Simulation summary

WPd$_5$Cu$_4$ intermetallic (P4/mmm, No. 123), (110) face, 3.9-Å-thick slab by DFT (PBEsol) -> surface energy 2.0 J/m²
Mg$_4$ZnSe$_5$ (magnesium zinc selenide) (I-4m2, No. 119), (100) face, 4.1-Å-thick slab by PET-OMat-S (machine-learned potential) -> surface energy 0.3 J/m²
Sc$_3$Cu intermetallic (Immm, No. 71), (010) face, 7.1-Å-thick slab by HSE06 hybrid DFT (remark: doubtful: it includes the strain energy of another functional's geometry) -> surface energy 1.2 J/m²
CrMnAl2 (P4mm), (110) surface, 8.2 Å film by HSE06 hybrid DFT (remark: doubtful: it includes the strain energy of another functional's geometry) -> surface energy 1.9 J/m²